DFT results

crystal	system	theory	remark	isotropic static electronic polarizability [Å³]
gaseous StBu	name: tert-butanethiyl radical	ωB97M-V without VV10//ωB97X-D3(BJ)	not checked against measurements	10.9
gaseous Rh(NMe2)2	name: bis(dimethylamido)rhodium	ωB97M-V without VV10//ωB97X-D3(BJ)	not checked against measurements	18.8
gaseous SnMe3(NC4H8)	name: trimethyl(pyrrolidino)tin	ωB97M-V without VV10//ωB97X-D3(BJ)	not checked against measurements	19.7
gaseous RuCpCl(CO)2	name: dicarbonylchloro(cyclopentadienyl)ruthenium	ωB97M-V without VV10//ωB97X-D3(BJ)	not checked against measurements	19.0
gaseous FeCpCl(CO)	name: carbonylchloro(cyclopentadienyl)iron	ωB97M-V without VV10//ωB97X-D3(BJ)	not checked against measurements; a ground state's spin is unsure	16.2
gaseous SnMe3(NCO)	name: (isocyanato)trimethyltin	ωB97M-V without VV10//ωB97X-D3(BJ)	not checked against measurements	14.5
gaseous GeMe	name: methylgermanium	ωB97M-V without VV10//ωB97X-D3(BJ)	not checked against measurements	8.02
gaseous PdCp(allyl)	name: (allyl)(cyclopentadienyl)palladium	ωB97M-V without VV10//ωB97X-D3(BJ)	not checked against measurements	18.9
gaseous HfCl3(OtBu)	name: (tert-butoxo)trichlorohafnium	ωB97M-V without VV10//ωB97X-D3(BJ)	not checked against measurements	20.0
gaseous Rh(hfac)(C2H4)2	name: bis(ethylene)(hexafluoroacetylacetonato)rhodium	ωB97M-V without VV10//ωB97X-D3(BJ)	not checked against measurements	23.5
gaseous MnO3	name: manganese trioxide	ωB97M-V without VV10//ωB97X-D3(BJ)	not checked against measurements	5.97
gaseous CuH	name: copper monohydride	ωB97M-V without VV10//ωB97X-D3(BJ)	not checked against measurements	4.77
gaseous SiCl2(OtBu)	name: (tert-butoxo)dichlorosilicon	ωB97M-V without VV10//ωB97X-D3(BJ)	not checked against measurements	16.2
gaseous Co(OAc)2	name: bis(acetato)cobalt	ωB97M-V without VV10//ωB97X-D3(BJ)	not checked against measurements	12.3
gaseous Rh(CO)3(NO)	name: tricarbonyl(nitrosyl)rhodium	ωB97M-V without VV10//ωB97X-D3(BJ)	not checked against measurements	14.8
gaseous Pt(CO)2(PF3)	name: dicarbonyl(trifluorophosphine)platinum	ωB97M-V without VV10//ωB97X-D3(BJ)	not checked against measurements	13.4
gaseous ZnS	name: zinc monosulfide	ωB97M-V without VV10//ωB97X-D3(BJ)	not checked against measurements	8.91
gaseous AlH2Et	name: ethyldihydridoaluminium	ωB97M-V without VV10//ωB97X-D3(BJ)	not checked against measurements	8.29
gaseous NiCl	name: nickel monochloride	ωB97M-V without VV10//ωB97X-D3(BJ)	not checked against measurements; an electronic state is unsure	6.28
gaseous Rh(PF3)2	name: bis(trifluorophosphine)rhodium	ωB97M-V without VV10//ωB97X-D3(BJ)	not checked against measurements	12.5
gaseous ZnMe(GeH3)	name: (germyl)(methyl)zinc	ωB97M-V without VV10//ωB97X-D3(BJ)	not checked against measurements	11.6
gaseous Hf(OMe)3(SMe)	name: (methanethiolato)trimethoxohafnium	ωB97M-V without VV10//ωB97X-D3(BJ)	not checked against measurements	19.2
gaseous Ta(OMe)3	name: trimethoxotantalum	ωB97M-V without VV10//ωB97X-D3(BJ)	not checked against measurements	17.2
gaseous TiO	name: titanium monoxide	ωB97M-V without VV10//ωB97X-D3(BJ)	not checked against measurements	13.7